DFT results

In$_4$Sb$_2$S$_9$ in P-3c1, no. 165 by r²SCAN -> maximum directional lattice thermal conductivity at 300 K from the Boltzmann transport equation with r2SCAN 1.36 W/m-K
Y$_5$Ge$_2$Bi$_2$ in Cmce, no. 64 by r2SCAN+rVV10 -> Drude plasma frequency for E ∥ a 1.27 eV, plasma frequency ω$_p$ along b 1.93 eV, ω$_p$,c 1.98 eV, largest principal value of the plasma frequency tensor 1.98 eV
MgPd$_2$ in Cmcm, no. 63 by r2SCAN+rVV10 -> E$_f$ -0.5 eV per atom
Sr$_2$Zn$_3$As$_2$O$_2$ in I4/mmm, no. 139 by r²SCAN -> modulus of elasticity in shear 47 GPa, elastic modulus (E) 116 GPa
Ruddlesden–Popper Ba$_3$Zr$_2$O$_7$ by r2SCAN+rVV10 -> largest longitudinal-mode acousto-optic figure of merit 1.15 10⁻¹⁵ s³/kg, maximum Brillouin figure of merit n⁷p²/(ρv) 44.8 10⁻⁹ m² s/kg, pressure dependence of the mean index of refraction d⟨n⟩/dP 1.49 10⁻³ per GPa, stress-optical constant C$_{max}$ 3.49 per TPa
InGeS in R-3m by HSE06 with spin-orbit coupling -> signed inversion gap at the HSE06 level (positive if normal, negative if inverted) 0.87 eV, energy gap E$_g$ from HSE06 with spin-orbit interaction 0.87 eV, topological bandgap E$_g$,topo (HSE06) 0.00 eV
CdSc$_8$S$_4$ in I4/m, no. 87 by PBEsol with the coupling to phonons -> γ 42.68 mJ/(mol K²)
ZnBeS$_2$ in R3m, no. 160 by r²SCAN -> incompressibility 86 GPa
Mn$_2$Fe$_3$Al$_4$(107) in I4/mmm, no. 139 by r²SCAN -> surface formation energy 1.6 J/m^2
MgCo2Tc2O8 in Imm2 by r2SCAN+U -> Λ$_{50}$ (r2SCAN+U phonon BTE, 300 K) 118.0 nm, four-phonon scattering fraction for heat-carrying modes at 300 K from the Boltzmann transport equation with r2SCAN+U 1.8 %
IrO2 in P42/mnm by r2SCAN, with independent particles -> imaginary refractive index k of the film at 193 nm 1.28, thin-film refractive index (n) at λ = 193 nm 2.35, film thickness required to reach an optical density of 3 at 193 nm 81 nm
LiLu$_4$Ge$_4$ in Pnma, no. 62 by r2SCAN, harmonic -> one-dimensional root-mean-square displacement of germanium at 298 K from r2SCAN 0.0824 Å
tetragonal dimanganese antimonide in P4/nmm, no. 129 by r²SCAN -> elastic modulus (E) 50 GPa
Zr$_2$BC in Cmcm, no. 63 by r²SCAN -> r2SCAN resistivity of a square wire of width 8 nm at 300 K, including any spin-orbit correction 30.1 uOhm cm, electron Drude lifetime τ$_D$ at T = 300 K from r2SCAN, with spin–orbit correction if any 12.8 fs, electrical resistivity due to phonon scattering at 77 K in the Ziman approximation, using r2SCAN with any correction for spin-orbit interaction 2.06 uOhm cm, bare plasma frequency from the r2SCAN functional, after any correction for spin-orbit effects 3.75 eV, (1/ρ)(dρ/dT) of the phonon-limited resistivity at 300 K in r2SCAN with any SOC correction 0.463 % per K, resistivity along the most resistive direction divided by that along the least resistive (r²SCAN, any spin-orbit correction included) 2.16
Cu$_6$Zn$_2$Ge in P-1, no. 2 by r²SCAN -> calculated energy band gap 0.0 eV
NaAlSnSe$_4$ in I-4, no. 82 by HSE -> E$_f$ -0.8 eV per atom
Hf$_2$Fe$_7$ in C2/m, no. 12 by r2SCAN+rVV10 -> density 10.21 g/cm^3, energy above the convex hull of competing phases 32 meV atom⁻¹, crystal binding energy relative to isolated atoms 5.48 eV per atom, DOS at the Fermi level 0.54 per eV per atom
MgZnS2 in Pna21, temperature: 300, grain: 20, mass of: Zn, mass: 24.3 by Boltzmann equation in the hybrid HSE06, with Zn's mass set to 24.3 -> average lattice thermal conductivity at 300 K for a grain size of 20 nm (BTE, HSE06, atomic mass of one element changed) 6.69 W/m-K
CaLa$_2$Cu$_6$(30-32) in P6/mmm, no. 191 by r²SCAN -> workfunction 3.0 eV
Ca$_5$GeSi$_2$ in I4/mcm, no. 140 by r²SCAN -> hyperbolic bandwidth 0.00 eV, metric chroma (C*) 7, CIELAB lightness 75.2, CIELAB red–green component -7, b* component in CIE L*a*b* color space -2, integrated solar absorptance A$_{sol}$ of an optically flat surface 57 %
Gd$_5$C$_2$Cl$_9$ in P2$_1$/c, no. 14 by HSE -> calculated minimum vertical gap between the valence and conduction bands 1.31 eV
CTAS (calcium tantalum aluminum silicate) by HSE -> volume per atom 12 Å³/atom
TbScTe in P4/nmm, no. 129 by r2SCAN+rVV10 -> volume per atom 25 Å³/atom
Sc$_2$BiSb in R-3m, no. 166 by r²SCAN -> E$_f$ -1.0 eV per atom